Cs2Ba25Ti2O28 [P4mm] by r²SCAN+rVV10 → elongation of the equilibrium shape 1, share of the equilibrium shape on its main form of face 75 %, mean surface energy of the equilibrium shape 0.24 J/m²
Sc8C4N [R-3m] by r²SCAN → elongation of the equilibrium shape 1, flatness of the equilibrium shape 1.13, mean surface energy of the equilibrium shape 1.21 J/m², formation energy of a 5 nm particle -0.635 eV per atom
V$_{12}$Al$_{3}$C$_{8}$ [P6$_{3}$/mcm, no. 193] by r²SCAN → elongation of the equilibrium shape 1.1, flatness of the equilibrium shape 1, share of the equilibrium shape on its main form of face 42 %, mean surface energy of the equilibrium shape 2.58 J/m², formation energy of a 5 nm particle -0.412 eV per atom, sphericity of the equilibrium shape 0.93
Zr5Pb2B8 [R-3m] by r²SCAN → elongation of the equilibrium shape 1, flatness of the equilibrium shape 9.02, share of the equilibrium shape on its main form of face 83 %, mean surface energy of the equilibrium shape 0.57 J/m², sphericity of the equilibrium shape 0.46
NaY11C6 [Cm] by r²SCAN → elongation of the equilibrium shape 1.01, flatness of the equilibrium shape 1.46, share of the equilibrium shape on its main form of face 34 %, mean surface energy of the equilibrium shape 0.93 J/m², formation energy of a 5 nm particle -0.124 eV per atom, sphericity of the equilibrium shape 0.87
CsBa$_{6}$HfRu$_{4}$O$_{18}$ [R3m, no. 160] by r²SCAN+rVV10 → elongation of the equilibrium shape 1, share of the equilibrium shape on its main form of face 58 %, share of the equilibrium shape on {0001} 58 %
Sn$_{3}$VMo$_{3}$SbO$_{16}$ [Cmm2, no. 35] by r²SCAN → elongation of the equilibrium shape 1.15, flatness of the equilibrium shape 1.01, mean surface energy of the equilibrium shape 0.59 J/m², formation energy of a 5 nm particle -1.877 eV per atom
Sm$_{2}$RhCu [P2$_{1}$/m, no. 11] by r²SCAN → elongation of the equilibrium shape 1.11, flatness of the equilibrium shape 1.11, mean surface energy of the equilibrium shape 1.06 J/m², formation energy of a 5 nm particle -0.360 eV per atom, sphericity of the equilibrium shape 0.92
RbHf$_{2}$Zr$_{2}$N$_{5}$ [R3m, no. 160] by r²SCAN → elongation of the equilibrium shape 1, share of the equilibrium shape on its main form of face 66 %, formation energy of a 5 nm particle -1.578 eV per atom, sphericity of the equilibrium shape 0.67
Bi2Sb3As3O12 [P-1] by r²SCAN → elongation of the equilibrium shape 1.22, flatness of the equilibrium shape 7.96, share of the equilibrium shape on its main form of face 82 %
Hg$_{2}$Mo$_{3}$I$_{7}$Br [P-1, no. 2] by r²SCAN+rVV10 → elongation of the equilibrium shape 1.09, flatness of the equilibrium shape 1.38, share of the equilibrium shape on its main form of face 30 %, mean surface energy of the equilibrium shape 0.18 J/m², formation energy of a 5 nm particle -0.380 eV per atom, sphericity of the equilibrium shape 0.89
Cs2NaTaTe4 [P42/nnm] by r²SCAN+rVV10 (remark: with most of the surface rearranged) → elongation of the equilibrium shape 1.24, flatness of the equilibrium shape 1, share of the equilibrium shape on its main form of face 59 %, mean surface energy of the equilibrium shape 0.26 J/m², formation energy of a 5 nm particle -0.813 eV per atom, sphericity of the equilibrium shape 0.93
Ba$_{3}$NiO$_{4}$ [R-3, no. 148] by r²SCAN+U → elongation of the equilibrium shape 1, flatness of the equilibrium shape 1.24, share of the equilibrium shape on its main form of face 23 %, mean surface energy of the equilibrium shape 0.68 J/m², formation energy of a 5 nm particle -2.303 eV per atom, sphericity of the equilibrium shape 0.93
SrGe$_{2}$ (strontium digermanide) [P6$_{3}$mc, no. 186] by r²SCAN+rVV10 → elongation of the equilibrium shape 1.23, flatness of the equilibrium shape 1, mean surface energy of the equilibrium shape 0.92 J/m², formation energy of a 5 nm particle -0.394 eV per atom, sphericity of the equilibrium shape 0.96
CsCu6O8 [Cmmm] by r²SCAN (remark: with most of the surface rearranged) → elongation of the equilibrium shape 1.6, flatness of the equilibrium shape 2, share of the equilibrium shape on its main form of face 52 %, mean surface energy of the equilibrium shape 0.40 J/m², formation energy of a 5 nm particle -0.749 eV per atom, sphericity of the equilibrium shape 0.76
Na$_{6}$Ba$_{2}$SrTe$_{6}$ [P-3m1, no. 164] by r²SCAN+rVV10 → elongation of the equilibrium shape 1, flatness of the equilibrium shape 1.31, share of the equilibrium shape on its main form of face 75 %, mean surface energy of the equilibrium shape 0.32 J/m², formation energy of a 5 nm particle -1.388 eV per atom, sphericity of the equilibrium shape 0.84
Na$_{2}$Ba$_{4}$C$_{12}$H$_{7}$ [P3m1, no. 156] by r²SCAN+rVV10 → elongation of the equilibrium shape 1, flatness of the equilibrium shape 2.75, share of the equilibrium shape on its main form of face 57 %, mean surface energy of the equilibrium shape 0.89 J/m², formation energy of a 5 nm particle -0.166 eV per atom, sphericity of the equilibrium shape 0.78
Sc$_{4}$SbS$_{2}$ [Cmcm, no. 63] by r²SCAN → elongation of the equilibrium shape 1.24, flatness of the equilibrium shape 1.02, share of the equilibrium shape on its main form of face 57 %, mean surface energy of the equilibrium shape 0.91 J/m², formation energy of a 5 nm particle -1.426 eV per atom, sphericity of the equilibrium shape 0.89
Ti4C3Bi [C2/m] by r²SCAN → elongation of the equilibrium shape 1.1, flatness of the equilibrium shape 23.84, share of the equilibrium shape on its main form of face 93 %, sphericity of the equilibrium shape 0.26
AcTh$_{3}$Ru$_{4}$ [Pm, no. 6] by r²SCAN → elongation of the equilibrium shape 1.04, flatness of the equilibrium shape 1.42, share of the equilibrium shape on its main form of face 37 %, mean surface energy of the equilibrium shape 1.04 J/m², formation energy of a 5 nm particle -0.188 eV per atom, sphericity of the equilibrium shape 0.89
Hg$_{2}$InBi$_{5}$ [Cm, no. 8] by r²SCAN+rVV10 → elongation of the equilibrium shape 1.02, flatness of the equilibrium shape 1.02, share of the equilibrium shape on its main form of face 24 %, mean surface energy of the equilibrium shape 0.43 J/m², formation energy of a 5 nm particle 0.197 eV per atom, sphericity of the equilibrium shape 0.96
KNaTh2Mg4P4N2 [P4mm] by r²SCAN+rVV10 → elongation of the equilibrium shape 1
Nd4Si2O7S3 [I41/amd] by r²SCAN → elongation of the equilibrium shape 1, flatness of the equilibrium shape 1.47, share of the equilibrium shape on its main form of face 77 %, mean surface energy of the equilibrium shape 0.98 J/m², formation energy of a 5 nm particle -3.025 eV per atom, sphericity of the equilibrium shape 0.88
CsSn$_{7}$Se$_{8}$S$_{6}$ [R-3, no. 148] by r²SCAN+rVV10 → elongation of the equilibrium shape 1, flatness of the equilibrium shape 2.83, share of the equilibrium shape on its main form of face 54 %, mean surface energy of the equilibrium shape 0.25 J/m², formation energy of a 5 nm particle -0.486 eV per atom, sphericity of the equilibrium shape 0.75
In$_{4}$GeTe$_{4}$ [P-3m1, no. 164] by r²SCAN+rVV10 → elongation of the equilibrium shape 1, flatness of the equilibrium shape 4.48, share of the equilibrium shape on its main form of face 71 %, mean surface energy of the equilibrium shape 0.27 J/m², formation energy of a 5 nm particle -0.264 eV per atom, sphericity of the equilibrium shape 0.64
Cs$_{2}$Mg$_{25}$H$_{52}$ [I-42m, no. 121] by r²SCAN+rVV10 → elongation of the equilibrium shape 1, flatness of the equilibrium shape 2.15, share of the equilibrium shape on its main form of face 52 %, mean surface energy of the equilibrium shape 0.43 J/m², formation energy of a 5 nm particle -0.222 eV per atom, sphericity of the equilibrium shape 0.79
Sr2Pt2Al [P3121] by r²SCAN → elongation of the equilibrium shape 1.12, flatness of the equilibrium shape 1, share of the equilibrium shape on its main form of face 42 %, mean surface energy of the equilibrium shape 0.81 J/m², formation energy of a 5 nm particle -0.803 eV per atom, sphericity of the equilibrium shape 0.95
LaTa4O12 [Im-3m] by r²SCAN (remark: with most of the surface rearranged) → elongation of the equilibrium shape 1, flatness of the equilibrium shape 1, mean surface energy of the equilibrium shape 1.02 J/m², formation energy of a 5 nm particle -2.955 eV per atom, sphericity of the equilibrium shape 0.92
PdRuF$_{6}$ [R-3, no. 148] by r²SCAN → elongation of the equilibrium shape 1.15, flatness of the equilibrium shape 1, share of the equilibrium shape on its main form of face 100 %, mean surface energy of the equilibrium shape 0.35 J/m², formation energy of a 5 nm particle -1.743 eV per atom
CsHfZrTi$_{4}$GaSi$_{9}$Te$_{2}$ [Pmm2, no. 25] by r²SCAN+rVV10 → elongation of the equilibrium shape 1.01, flatness of the equilibrium shape 4.63, share of the equilibrium shape on its main form of face 71 %, mean surface energy of the equilibrium shape 0.65 J/m², formation energy of a 5 nm particle -0.542 eV per atom, sphericity of the equilibrium shape 0.62
Ba2Ir9Al9 [Amm2] by r²SCAN+rVV10 → elongation of the equilibrium shape 1, flatness of the equilibrium shape 1.43, share of the equilibrium shape on its main form of face 33 %, mean surface energy of the equilibrium shape 1.80 J/m², formation energy of a 5 nm particle -0.578 eV per atom, sphericity of the equilibrium shape 0.92
Sc2TaC2Br [P63/mmc] by r²SCAN → elongation of the equilibrium shape 1, formation energy of a 5 nm particle -0.931 eV per atom